{"compound": "AgAlSe₂O₈", "space_group": "C2/m, No. 12", "system": "at 2 GPa", "method": "DFT-PBEsol", "calculated direct gap E_g,dir [eV]": 1.396}
{"compound": "LiSb₃O₄F₂", "space_group": "Amm2, No. 38", "method": "r2SCAN+D4", "lowest optical phonon frequency at Γ (imaginary shown as negative) [cm-1]": -98.14, "direction-averaged optical dielectric constant": 4.022, "n_∞ (orientational average)": 2.005}
{"compound": "Y₂Pt₃Pd₃", "space_group": "Pmmm, No. 47", "system": "+3% biaxial strain in the (001) plane", "method": "DFT-HSE06", "calculated band gap [eV]": 0.00}
{"compound": "CaNb2S6", "space_group": "C2/m", "system": "-2% uniaxial strain along [100]", "method": "DFT-HSE06", "calculated band gap [eV]": 1.69}
{"compound": "FeTe₅", "space_group": "Cmmm, No. 65", "method": "rMS-RPBEl", "density of states within about 0.2 eV of the Fermi energy [states/eV per atom]": 0.512, "spin polarization ratio near the Fermi energy [%]": 2.11, "largest on-site spin moment [Bohr magnetons]": 1.918}
{"compound": "UPt₄B", "space_group": "P6/mmm, No. 191", "method": "DFT-r2SCAN", "remark": "doubtful: the cells may be in different spin or electronic states, so their differences needn't come from the stated change", "net magnetization [μ_B/atom]": 0.40}
{"compound": "ZrTiSnS₆", "space_group": "R3, No. 146", "system": "+1% biaxial strain in the (0001) plane", "method": "HSE12s", "calculated band gap [eV]": 1.23}
{"compound": "CoNi₄", "space_group": "R-3m, No. 166", "system": "-1.2% uniaxial strain along [0001]", "method": "DFT-PBEsol", "average transverse strain [%]": 0.271}
{"compound": "Ag₂CrS₂F", "space_group": "P-3m1, No. 164", "system": "spins tetrahedral", "method": "LDA+U", "net magnetization [μ_B/atom]": 0.00}
{"compound": "Mn3Pd", "space_group": "P-4m2", "method": "MACE-MPA-0 (machine-learned potential)", "remark": "doubtful", "E_f [eV/atom]": 0.02}
{"compound": "C₃Si", "space_group": "Pmma, No. 51", "method": "DFT-r2SCAN", "E_f [eV/atom]": 0.39}
{"compound": "Nb₄B₂PtSe", "space_group": "P-6m2, No. 187", "method": "MS-PBEl", "density of states within about 0.2 eV of the Fermi energy [states/eV per atom]": 0.455}